Simulation summary

crystal & symmetry & system & method & remark & result \\
\hline
cubic yttrium oxide & - & aluminum–germanium complex ($\mathrm{Al_{Y}}$–$\mathrm{Ge_{Y}}$), ground-state structure at each charge state q & HSE06 & not checked against measurements & lowest principal value of the elastic dipole (positive if it expands the crystal) (charge +1, Fermi level at the valence band top) -28.2 eV; middle principal value of the elastic dipole (positive if it expands the crystal) (charge +1, Fermi level at the valence band top) -22.8 eV; highest principal value of the elastic dipole (positive if it expands the crystal) (charge +1, Fermi level at the valence band top) -13.1 eV \\
4H-silicon carbide & P6$_3$mc & arsenic–vacancy complex ($\mathrm{As_{Si}}$–$\mathrm{V_{Si}}$), ground-state structure at each charge state q & r2SCAN & not checked against measurements & lowest principal value of the elastic dipole (positive if it expands the crystal) (charge -2, Fermi level at the valence band top) 2.4 eV; middle principal value of the elastic dipole (positive if it expands the crystal) (charge -2, Fermi level at the valence band top) 7.5 eV; highest principal value of the elastic dipole (positive if it expands the crystal) (charge -2, Fermi level at the valence band top) 14.7 eV \\
monoclinic hafnium oxide & P2$_1$/c & silicon–silicon complex ($\mathrm{Si_{Hf}}$–$\mathrm{Si_{Hf}}$), ground-state structure at each charge state q & HSE06 & not checked against measurements & lowest principal value of the elastic dipole (positive if it expands the crystal) (charge 0) -14.8 eV; middle principal value of the elastic dipole (positive if it expands the crystal) (charge 0) -10.2 eV; highest principal value of the elastic dipole (positive if it expands the crystal) (charge 0) 3.3 eV \\
GaAs (gallium arsenide) & - & tantalum interstitial defect, ground-state structure at each charge state q & HSE06 & - & lowest principal value of the elastic dipole (positive if it expands the crystal) (charge +1, Fermi level at the valence band top) 4.4 eV; middle principal value of the elastic dipole (positive if it expands the crystal) (charge +1, Fermi level at the valence band top) 7.1 eV; highest principal value of the elastic dipole (positive if it expands the crystal) (charge +1, Fermi level at the valence band top) 7.1 eV \\
GaN (gallium nitride) & - & beryllium–beryllium complex ($\mathrm{Be_{Ga}}$–$\mathrm{Be_{Ga}}$), ground-state structure at each charge state q & DD-r2SCAN & not checked against measurements & lowest principal value of the elastic dipole (positive if it expands the crystal) (charge -1, Fermi level at the valence band top) -16.0 eV; middle principal value of the elastic dipole (positive if it expands the crystal) (charge -1, Fermi level at the valence band top) -15.6 eV; highest principal value of the elastic dipole (positive if it expands the crystal) (charge -1, Fermi level at the valence band top) -7.0 eV \\
MgO (magnesium oxide) & - & aluminum–nitrogen complex ($\mathrm{Al_{Mg}}$–$\mathrm{N_{O}}$), ground-state structure at each charge state q & r2SCAN & the supercell may bias an open shell's anisotropy; not checked against measurements & lowest principal value of the elastic dipole (positive if it expands the crystal) (charge +1, Fermi level at the valence band top) -3.5 eV; middle principal value of the elastic dipole (positive if it expands the crystal) (charge +1, Fermi level at the valence band top) -0.9 eV; highest principal value of the elastic dipole (positive if it expands the crystal) (charge +1, Fermi level at the valence band top) 2.7 eV \\
ZrSiO4 & I41/amd & interstitial Ge, in the lowest form on its migration path & r2SCAN & a rival form or path lies close; not checked against measurements & lowest principal value of the elastic dipole (positive if it expands the crystal) (charge 0) 13.2 eV; middle principal value of the elastic dipole (positive if it expands the crystal) (charge 0) 19.1 eV; highest principal value of the elastic dipole (positive if it expands the crystal) (charge 0) 26.2 eV \\
AlN (aluminum nitride) & - & gallium–sulfur complex ($\mathrm{Ga_{Al}}$–$\mathrm{S_{N}}$), ground-state structure at each charge state q & DD-r2SCAN & not checked against measurements & lowest principal value of the elastic dipole (positive if it expands the crystal) (charge +1, Fermi level at the valence band top) 15.1 eV; middle principal value of the elastic dipole (positive if it expands the crystal) (charge +1, Fermi level at the valence band top) 15.8 eV; highest principal value of the elastic dipole (positive if it expands the crystal) (charge +1, Fermi level at the valence band top) 24.4 eV \\